Calculated properties

Crystal	Space group	Theory	Remark	Energy relative to the composition-weighted average of HfNbPd and HfNbNi in their P4/nmm forms [meV per atom]
Hf₂Nb₂NiPd	P4mm, tetragonal	rMS-RPBEl	doubtful: it includes the strain energy of another functional's geometry	7.069